First-principles data

We ran HISS on a film, in (110) orientation, of La2 Sc1 (about 10 Å thick, with Y for the outermost La) and found that its calculated band gap is 0.0 eV. When Bi1 O8 Sb1 Y2 (space group Cmmm) is calculated with GGA-PBEsol, the transverse speed of sound in a polycrystal is 3.265 km/s and the elastic Debye temperature is 453.2 K. We ran LDA+U on the (11-20) facet of ilmenite NiTiO3 (space group R-3) (7.5 Å film) (remark: not the ground state; doubtful: it includes the strain energy of another functional's geometry) and found that its surface energy is 2.0 J/m2. We ran LAK on Hf6CO2 (space group P-31m) and found that its density of states within about 0.4 eV of the Fermi level is 0.599 states/eV per atom. We ran HSE on S substituting for Se (8-fold site) in Pd3Se2 (space group Cmcm) (1 in 12) (remark: doubtful: it includes the strain energy of another functional's geometry) and found that its substitution energy is 0.4 eV. We ran GW (G₀W₀@r²SCAN) on Cr1 In2 O6 (space group I-42m) and found that its onset of strong absorption (10 per μm) is 4.144 eV, its reflectance at 589 nm is 14.66 %, its refractive index at 589 nm is 2.241, its extinction coefficient at 589 nm is 0.000, its refractive index at 193 nm is 2.232 and its extinction coefficient at 193 nm is 1.333. When Hf3TiBr10I2 (space group Cm) is calculated with rVV10 (remark: doubtful), the volume is 31 Å³/atom. When Ti substituting for Nb (7-fold site) in Nb5Se4 (space group I4/m) (1 in 15) is calculated with GGA-PBEsol, the density of states within about 0.4 eV of the Fermi level is 0.545 states/eV per atom. We ran r²SCAN on Ag1 Pd9 Sn2 (space group P4/mmm) and found that its lattice constant a is 4.019 Å and its lattice constant c is 11.77 Å. We ran r²SCAN on Sc3Ag3Te2Se4 (space group C2/m) and found that its transverse speed of sound in a polycrystal is 1.865 km/s and its elastic Debye temperature is 218.1 K. When Si substituting for Ga in Pt2AgGa (space group P4/mmm) (1 in 8) is calculated with HSE, the substitution energy is 0.1 eV. We ran HSE on a neutral Y interstitial in Y2Au3AgGa4 (space group P-4m2) (30-atom cell, from the pure elements) (remark: doubtful: it includes the strain energy of another functional's geometry) and found that its formation energy is 1.8 eV.